DFT results

When TaC (P63mc) is calculated with GGA-PBE, the average DOS within approximately ±0.4 eV of the Fermi level is 0.413 states/eV per atom.
We ran GGA-PBEsol on rhombohedral NbTiCAs (R3m) and found that its cell volume per atom is 13.6 A^3/atom.
We ran HSE on a 2D sheet of TiZrPtS6 (+3% in-plane biaxial strain) and found that its computed minimum direct energy gap is 2.139 eV.
When monoclinic Si6C5Ge (Cm) (+2.4% equibiaxial strain in (001)) is calculated with PET-OMAD-S (machine-learned potential), the cell volume per atom is 12.2 A^3/atom.
When hexagonal V3Al3N8 (P-6) is calculated with DFT-LDA, the a is 7.973 angstrom, the lattice parameter c is 3.094 angstrom, the volumetric mass density is 3.372 g cm⁻³, the ⟨dNN⟩ is 1.767 angstrom, the shortest center-to-vertex distance in the N coordination polyhedron is 1.721 angstrom and the distance from nitrogen to the furthest atom in its first coordination sphere is 1.911 angstrom.
We ran GGA-PBEsol on rutile SnO2 (P42/mnm) (+0.8% uniaxial strain along [001]) (remark: without LO-TO splitting) and found that its highest-frequency Γ mode without LO–TO splitting is 735 1/cm. Experiment gives unstrained SnO2 (rutile, P42/mnm) a highest zone-centre phonon of 782 cm⁻¹ (single crystal, B2g, Raman active).
We ran GGA-PBE on orthorhombic Cd4S3Te (Amm2) (+2% equibiaxial strain in (010)) and found that its cell volume per atom is 29.1 A^3/atom.
We ran MACE-MPA-0 (machine-learned potential) on tetragonal Zr2HfBa3O9 (P4/mmm) and found that its softest optical mode frequency at q = 0 (negative if unstable) is 65.01 1/cm.
We ran GGA-PBEsol on monoclinic Al3InNAs3 (Cm) and found that its volumetric mass density is 4.489 g cm⁻³, its ⟨dNN⟩ is 2.164 angstrom, its a is 7.780 angstrom, its cell length b is 7.720 angstrom, its lattice parameter c is 6.560 angstrom and its lattice angle β of the conventional cell is 125.3 deg.
When rhombohedral Sn3SiO8 (R-3) (under biaxial strain of +2.4% in the (0001) plane, other dimensions fixed) is calculated with GGA-PBEsol (remark: without LO-TO splitting), the highest-frequency Γ mode without LO–TO splitting is 669 1/cm.
We ran GGA-PBE on orthorhombic TaTiO4 (Cmmm) (external pressure of 15 GPa) and found that its average DOS within approximately ±0.2 eV of the Fermi level is 0.563 states/eV per atom.
When rhombohedral Sn2Cu3Co3 (R3m) is calculated with PET-OMat-S (machine-learned potential), the cell volume per atom is 13.7 A^3/atom.